Simulation summary

We ran PBE+rVV10L on CdHgBe2S4 [P3m1] (-0.75% uniaxial strain along [0001]) and found that its elastic strain energy is 0.481 meV/atom and its uniaxial tensile stress (negative in compression) is -0.969 GPa.
When SnSi5C6 [P31m] is calculated with PBE, the me* is 0.40 m₀.